First-principles data

SrRhF6 (Fm-3m, cubic) was studied in DFT (r2SCAN), where its V/N equals 20.1 Å3/atom.

Within DFT (r2SCAN), HfZrAuN (Cmcm) is found to have a R(450 nm) of 48 %, a R(550 nm) of 56 %, a R(633 nm) of 56 % and a R(650 nm) of 57 %.

Within DFT (r2SCAN), Zr3CoNiPdAl3 (P-6, hexagonal) is found to have a Zr 4d partial density of states at the Fermi level per eV per Zr atom of 0.52, a Co 3d partial density of states at the Fermi level per eV per Co atom of 0.41, a Ni 3d partial density of states at the Fermi level per eV per Ni atom of 0.28, a Pd 4d partial density of states at the Fermi level per eV per Pd atom of 0.14 and an Al 3p partial density of states at the Fermi level per eV per Al atom of 0.27.

Within r2SCAN+U+rVV10, CuFeBr4 (C2221, orthorhombic) is found to have a CBM effective mass of 7.40 m_e.